Compound & Space group & Method & Calculated electronic band gap [eV] \\
\hline
boehmite (aluminium oxyhydroxide) & No. 36 & GW (G₀W₀@r2SCAN) & 8.92 \\
Br2 Te1 Th1 & No. 36 & DFT-HSE06 & 2.20 \\